Calculated properties

With r2SCAN, of the electrons alone, at long wavelengths, we obtain for rhombohedral Li3AlF6 in R-3c, #167 a refractive index anisotropy (Δn) of 0.006 and a refr. index of 1.323. Measurements on Li3AlF6 (Pna21) find a refractive index of 1.3714.
With r2SCAN, of the electrons alone, at long wavelengths, we obtain for tetragonal Rb2TiOCl4 in P4mm, #99 a refractive index anisotropy (Δn) of 0.028 and a refr. index of 1.657.
With r2SCAN, of the electrons alone, at long wavelengths, we obtain for RbB2F7 in C2 a refractive index anisotropy (Δn) of 0.015 and a refr. index of 1.313.
With r2SCAN, of the electrons alone, we obtain for orthorhombic ScSeBr in Pmmn, #59 a refractive index anisotropy (Δn) of 0.555 and a refr. index of 2.387.
Calculations on tetragonal Bi2O3 in P-42_1c, #114 with r2SCAN, of the electrons alone, at long wavelengths yield a refractive index anisotropy (Δn) of 0.032 and a refr. index of 2.440. Experimentally, Bi2O3 (monoclinic, P21/c) has a refractive index of 2.45 (at 589 nm, only one index listed).
With r2SCAN, of the electrons alone, we obtain for tetragonal RbTlAl2Te4 in I422, #97 a refractive index anisotropy (Δn) of 0.129 and a refr. index of 2.718.
With r2SCAN, of the electrons alone, at long wavelengths, we obtain for K2Mg2Si2O7 in P-31m a refractive index anisotropy (Δn) of 0.018 and a refr. index of 1.673.
With r2SCAN, of the electrons alone, at long wavelengths, we obtain for triclinic KNaLuF5 in P-1, #2 a refractive index anisotropy (Δn) of 0.022 and a refr. index of 1.438.
With r2SCAN, of the electrons alone, at long wavelengths, we obtain for orthorhombic NaAuSe in Cmcm, #63 a refractive index anisotropy (Δn) of 0.537 and a refr. index of 2.432.
With r2SCAN, of the electrons alone, we obtain for orthorhombic GeOSe in Cmc2_1, #36 a refractive index anisotropy (Δn) of 0.622 and a refr. index of 2.200.
Calculations on monoclinic Sc(CN2)F in C2/m, #12 with HSE06, of the electrons alone, at long wavelengths yield a refractive index anisotropy (Δn) of 0.606 and a refr. index of 1.782.
Calculations on monoclinic MgHgCd2Te4 in C2, #5 with r2SCAN, of the electrons alone, at long wavelengths yield a refractive index anisotropy (Δn) of 0.854 and a refr. index of 2.949.
Calculations on RbBiCl3F in Pmma with r2SCAN, of the electrons alone, at long wavelengths yield a refractive index anisotropy (Δn) of 0.332 and a refr. index of 1.839.
Calculations on hexagonal LiTaO2 in P6_3/mmc, #194 with HSE06, of the electrons alone, at long wavelengths yield a refractive index anisotropy (Δn) of 1.133 and a refr. index of 2.673.
Calculations on BaGa2GeS6 in P1 with r2SCAN, of the electrons alone, at long wavelengths yield a refractive index anisotropy (Δn) of 0.074 and a refr. index of 2.328.
With HSE06, of the electrons alone, at long wavelengths, we obtain for monoclinic KBeAs in C2/m, #12 a refractive index anisotropy (Δn) of 0.654 and a refr. index of 2.309.
With r2SCAN, of the electrons alone, we obtain for orthorhombic BiSeI in Pmmn, #59 a refractive index anisotropy (Δn) of 2.072 and a refr. index of 3.585.
With r2SCAN, of the electrons alone, at long wavelengths, we obtain for AgReO4 in I41/a a refractive index anisotropy (Δn) of 0.015 and a refr. index of 2.127.
Calculations on monoclinic K3Be2F7 in P2_1/c, #14 with r2SCAN, of the electrons alone, at long wavelengths yield a refractive index anisotropy (Δn) of 0.005 and a refr. index of 1.342.
With r2SCAN, of the electrons alone, at long wavelengths, we obtain for trigonal PbGe2Br3Cl3 in P31m, #157 a refractive index anisotropy (Δn) of 0.397 and a refr. index of 2.222.
Calculations on LaBiOS2 in P21/m with r2SCAN, of the electrons alone, at long wavelengths yield a refractive index anisotropy (Δn) of 0.962 and a refr. index of 3.197.
Calculations on orthorhombic TaNS in Pmmn, #59 with r2SCAN, of the electrons alone, at long wavelengths yield a refractive index anisotropy (Δn) of 1.148 and a refr. index of 3.079.
With r2SCAN, of the electrons alone, at long wavelengths, we obtain for calcite-type AlBO3 in R-3c, #167 a refractive index anisotropy (Δn) of 0.073 and a refr. index of 1.743.
With r2SCAN, of the electrons alone, at long wavelengths, we obtain for tetragonal BeF2 in P4_12_12, #92 a refractive index anisotropy (Δn) of 0.004 and a refr. index of 1.341. Measurements on BeF2 (phase not stated) find a refractive index of 1.33 (at 590 nm).
With r2SCAN, of the electrons alone, at long wavelengths, we obtain for monoclinic Na2NbWO5N in Pc, #7 a refractive index anisotropy (Δn) of 0.053 and a refr. index of 2.353.
Calculations on monoclinic Pb3(CN2)S2 in C2/m, #12 with r2SCAN, of the electrons alone, at long wavelengths yield a refractive index anisotropy (Δn) of 0.473 and a refr. index of 2.930.
Calculations on orthorhombic Bi(CO3)(OH) in P2_12_12_1, #19 with HSE06, of the electrons alone, at long wavelengths yield a refractive index anisotropy (Δn) of 0.224 and a refr. index of 1.868.
Calculations on tetragonal CsBiTi2O6 in P4/mmm, #123 with r2SCAN, of the electrons alone yield a refractive index anisotropy (Δn) of 0.082 and a refr. index of 2.078.
With HSE06, of the electrons alone, at long wavelengths, we obtain for orthorhombic NaBeH3 in Pnma, #62 a refractive index anisotropy (Δn) of 0.070 and a refr. index of 1.662.
With r2SCAN, of the electrons alone, at long wavelengths, we obtain for tetragonal CsAuS2 in P4/mbm, #127 a refractive index anisotropy (Δn) of 1.009 and a refr. index of 2.398.
With r2SCAN, of the electrons alone, at long wavelengths, we obtain for orthorhombic TlSeCN in Pbcm, #57 a refractive index anisotropy (Δn) of 0.273 and a refr. index of 2.226.
Calculations on orthorhombic KAuO2 in Cmcm, #63 with HSE06, of the electrons alone, at long wavelengths yield a refractive index anisotropy (Δn) of 0.675 and a refr. index of 1.793.